DFT (r2SCAN) run on amorphous InGaZnO4, O atom (bonded to 2 Ga and 2 Zn; 2.83 Å from the defect) at interstitial H (charge -1; as H on metal; nearest metals Zn at 1.7 Å, Ga at 1.8 Å, Zn at 2.7 Å, Ga at 2.9 Å and Zn at 3.0 Å) (remark: not checked against measurements; a learned potential made the glass; usually not the lowest form at this charge; without the cell's charged background, about 0.2 eV higher per unit of positive charge; with the core hole its sign may differ) finished: initial-state ΔBE(O 1s) vs. the O mean in the defect-free film = -0.24 eV, initial-state ΔBE(O 1s) vs. the same atom without the defect = -0.07 eV